Computed values

crystal & space group & system & method & remark & ω_max(Γ) [cm-1] \\
\hline
TiP (titanium monophosphide) & Fm-3m & - & DFT (LDA) & without LO-TO splitting & 376 \\
Pb3Si & Pmma & - & SevenNet-l3i5 (machine-learned potential) & doubtful: it relaxed to a cell whose proportions differ from the given one's by over 8%; without LO-TO splitting & 267 \\
GaAlNAs & R3m & on the lattice of GaAlNP & DFT-r2SCAN & without LO-TO splitting & 731 \\
ordered Ga0.8Al0.2As & I-4 & - & PET-OMAD-S (machine-learned potential) & without LO-TO splitting & 336 \\
Cd2STe & R-3m & - & DFT-PBEsol & without LO-TO splitting & 228 \\
Y2Au3Si & R-3m & - & DFT-PBEsol & without LO-TO splitting & 247 \\
CaIn4Bi2 & C2/m & - & PET-OMAD-S (machine-learned potential) & without LO-TO splitting & 152 \\
Ac2Lu2Te5S & Cm & - & DFT-PBEsol & without LO-TO splitting & 214 \\